Calculated properties

Task: estimate the MGGAC result for Y3AlN (space group Pm-3m).
Answer: density of states N(E) averaged over approximately EF ± 0.4 eV 0.381 states/eV per atom

Task: estimate the HSE result for a neutral missing Al atom (v(Al)) in BaCaCuAl (space group R3m, rhombohedral) (28-atom cell, from the pure elements) (remark: doubtful: it includes the strain energy of another functional's geometry).
Answer: formation energy E_f 0.91 eV